According to r2SCAN, Sn at the (11-21)[1-100] symmetric tilt grain boundary in hcp Ru (substituting for Ru 0.7 Å from the boundary plane, one solute atom per 0.84 nm²) (remark: this method missed its lab check) has a segregation energy from a substitutional site in bulk Ru (negative if bound) of -0.53 eV.